Calculated properties

transition-state theory on optB88-vdW//r2SCAN+rVV10 predicts that the reaction CCTBA → Co2(CO)5(C6H10)* + CO* (CCTBA = dicobalt hexacarbonyl tert-butylacetylene) at a full inhibitor layer of aniline (bound by aniline → C6H6N* + ½ H2; 4.5 per nm²) on bare TiN(100) slab (1.78 nm² cell, gas at 10 Pa) (remark: not checked against measurements; from a constrained structure, not a true saddle; the final products' energy is unknown; with estimated vibrations) has a log10 of the net rate per site in s⁻¹ at 150 °C, for this reaction in the absence of competing ones of -55.0, a log10 of the net rate per site in s⁻¹ at 250 °C, for this reaction in the absence of competing ones of -45.0 and a log10 of the net rate per site in s⁻¹ at 350 °C, for this reaction in the absence of competing ones of -38.1.